Calculated properties

Crystal & Space group & Functional & Result & expt. \\
\hline
tetragonal In$_2$SnO$_5$(114) & No. 141 & DFT (r2SCAN) & E$_{surf}$ 1.08 J/m² & - \\
orthorhombic ErNiGa$_4$ & No. 63 & DFT (r2SCAN) & G 53 GPa; Young's modulus E 136 GPa & - \\
hexagonal Gd$_2$CCl & No. 194 & DFT (r2SCAN) & percentage of the positive CTE contribution offset by negative-Grüneisen modes at 300 K (r2SCAN) 0.00 %; mean linear thermal expansion coefficient at 300 K within the full quasi-harmonic approximation (r2SCAN) 14.5 ×10⁻⁶ K⁻¹; E·⟨α$_L$⟩² (⟨α$_L$⟩ from r2SCAN at T = 300 K) 21.0 J/(m³ K²) & - \\
SnSe2 & Fd-3m & hybrid DFT (HSE06) & computed band gap E$_g$ 1.02 eV & SnSe2 (CdI2 type (C6), P-3m1): band gap = 1.0 eV (indirect) \\
D88 pentatitanium trisilicide & - & DFT (r2SCAN) & formation energy per atom -0.80 eV atom⁻¹ & formation enthalpy = -138.4 kcal/mol (298 K) \\
orthorhombic Y$_2$Rh$_3$Ga$_5$(101) & No. 72 & DFT (r2SCAN) & WF 3.96 eV & - \\
triclinic Ga$_2$GeO$_5$ & No. 2 & DFT (r2SCAN) & crystallographic density D$_x$ 5.74 g/cc; decomposition energy (negative if stable) 12 meV atom⁻¹; E$_{coh}$ 4.94 eV atom⁻¹ & Ga2GeO5 (Pnnm): density = 4.98 g/cm³ \\
triclinic Ti$_4$Ir$_3$ & No. 2 & DFT (r2SCAN) & spin polarization P of the electric current (P < 0 for minority spin) 0.00 %; smallest principal value of the plasma frequency tensor 2.40 eV; max. eigenvalue of the ω$_p$ tensor 2.81 eV; ρ$_{0λ}$ 22.1 10⁻¹⁶ Ω m²; best-axis resistivity scaling figure of merit ρ$_0$ × λ 19.5 10⁻¹⁶ Ω m²; product of bulk resistivity and mean free path along the least favourable axis 24.6 10⁻¹⁶ Ω m² & - \\